Computed values

PBEsol+DMFT gives the (100) face of CoAlGe (P4/nmm) (11.7 Å film) a largest screened d-shell local moment in the paramagnetic phase of 0.208 μ_B, a largest instantaneous d-shell magnetic moment of 1.365 μ_B and a ratio of the quasiparticle effective mass to the band mass of 1.354.
PBEsol+DMFT predicts that hafnium replacing calcium in CaV2O5 (P2_1/m) (1 in 4) has a largest screened d-shell local moment in the paramagnetic phase of 1.435 μ_B and a largest instantaneous d-shell magnetic moment of 1.871 μ_B.
PBEsol+DMFT gives a neutral rhodium vacancy defect (site 2 of 2) in Rh3Pt (I4/mmm) (32-atom cell) a largest screened d-shell local moment in the paramagnetic phase of 0.259 μ_B and a largest instantaneous d-shell magnetic moment of 1.327 μ_B.
PBEsol+DMFT predicts that Cr8Ni (C2/m) has a largest screened d-shell local moment in the paramagnetic phase of 0.264 μ_B, a largest instantaneous d-shell magnetic moment of 1.969 μ_B and a ratio of the quasiparticle effective mass to the band mass of 1.344.
PBEsol+DMFT predicts that VIr2Al8 (Immm) has a largest screened d-shell local moment in the paramagnetic phase of 0.128 μ_B, a largest instantaneous d-shell magnetic moment of 1.803 μ_B and a ratio of the quasiparticle effective mass to the band mass of 1.092.
PBEsol+DMFT predicts that orthorhombic YNiO3 has a largest screened d-shell local moment in the paramagnetic phase of 0.661 μ_B, a largest instantaneous d-shell magnetic moment of 1.382 μ_B and a ratio of the quasiparticle effective mass to the band mass of 2.879.
PBEsol+DMFT gives iodine replacing tellurium (site 3 of 4) in WMo2VTe8 (Pmm2) (1 in 16) a largest screened d-shell local moment in the paramagnetic phase of 0.656 μ_B and a largest instantaneous d-shell magnetic moment of 2.063 μ_B.
PBEsol+DMFT predicts that CoSeBr (P-1) has a largest screened d-shell local moment in the paramagnetic phase of 0.066 μ_B and a largest instantaneous d-shell magnetic moment of 1.333 μ_B.